Computed values

optB88-vdW//rev-vdW-DF2 gives the reaction N2H4* → 2 NH2* on Ru(0001) precovered with 1.9 (MeCp) per nm² (1.59 nm² cell) (remark: the same calculation in rev-vdW-DF2 missed its lab check on clean surfaces' barriers; the clean surface's cell may differ in width) a transition-state energy relative to that on the clean surface, both referenced to the gas phase of 0.57 eV. r2SCAN+rVV10//rev-vdW-DF2 predicts that the surface reaction CCHC(ads) → CHC(ads) + C(ads) on oxygen-covered Rh(211) (19.7 O atoms/nm²) (supercell area of 1.07 nm²) (remark: the same calculation in rev-vdW-DF2 missed its lab check on clean surfaces' barriers; the surface itself rearranges; the energy of spin polarization is rev-vdW-DF2's; may include a further rebuilding of the surface; the slab's lower magnetic state isn't used) has a transition-state energy relative to that on the clean surface, both referenced to the gas phase of 3.53 eV. optB88-vdW//rev-vdW-DF2 predicts that the reaction CH3OH* → CH3* + OH* on Ir(111) precovered with 1.9 acac per nm² (1.61 nm² cell, acac: acetylacetonate) (remark: the same calculation in rev-vdW-DF2 missed its lab check on clean surfaces' barriers; the barrier may be too high, as the path starts above the reactants' lowest state; only an estimate, as no saddle converged; the clean surface's cell may differ in width) has a transition-state energy relative to that on the clean surface, both referenced to the gas phase of -0.24 eV. RPBE//rev-vdW-DF2 gives the reaction chd* → cyclo[CH2CHCHCHCHCH]* + H* on Mo(110) precovered with 3.6 N(CH3)2 per nm² (1.12 nm² cell, chd: 1,3-cyclohexadiene) (remark: the layer rearranges into a higher form than its reference, and a lower one may exist) a transition-state energy relative to that on the clean surface, both referenced to the gas phase of 2.37 eV. optB88-vdW//rev-vdW-DF2 predicts that decomposition of SiH$_2$Cl$_2$* to SiH$_2$Cl* + Cl* on Co/Si-terminated CoSi(100) preloaded with 1.9 (Cp)/nm² (supercell area of 1.56 nm²) (remark: the same calculation in rev-vdW-DF2 missed its lab check on clean surfaces' barriers; the barrier may be too high, as the path starts above the reactants' lowest state; the clean surface's value is doubtful; the clean surface's cell may differ in width) has a transition-state energy relative to that on the clean surface, both referenced to the gas phase of -0.16 eV. optB88-vdW//rev-vdW-DF2 predicts that SiH$_4$* → SiH$_3$* + H* on O-precovered, Si-terminated tetragonal WSi$_2$(112) (14.5 O/nm²) (supercell area of 1.24 nm²) (remark: the same calculation in rev-vdW-DF2 missed its lab check on clean surfaces' barriers; the layer has a lower arrangement that the search missed; the barrier may be too high, as the path starts above the reactants' lowest state; the surface itself rearranges; the layer rearranges into a higher form than its reference, and a lower one may exist; may include a further rebuilding of the surface; it binds differently on the clean surface) has a transition-state energy relative to that on the clean surface, both referenced to the gas phase of 1.67 eV. rev-vdW-DF2 gives TaCl* dissociation to Ta* + Cl* on Cl-precovered (5.2 nm⁻²) Si-terminated TaSi$_2$(10$\bar{1}$2) (supercell area of 1.53 nm²) (remark: this method missed its lab check on clean surfaces' barriers; the barrier may be too high, as the path starts above the reactants' lowest state; the saddle has no imaginary mode on a rigid slab; the surface itself rearranges; the layer rearranges into a higher form than its reference, and a lower one may exist; the barrier may be too low, as DFT didn't follow the whole path) a transition-state energy relative to that on the clean surface, both referenced to the gas phase of 2.19 eV. RPBE//rev-vdW-DF2 gives the reaction Al(CH3)2Cl* → Al(CH3)Cl* + CH3* on Al/Sc-terminated Al3Sc(111) precovered with 2.5 (MeCp) per nm² (supercell area of 2.03 nm²) (remark: the surface itself rearranges; the layer rearranges into a higher form than its reference, and a lower one may exist; may include a further rebuilding of the surface; the clean surface's cell may differ in width) a transition-state energy relative to that on the clean surface, both referenced to the gas phase of 1.31 eV.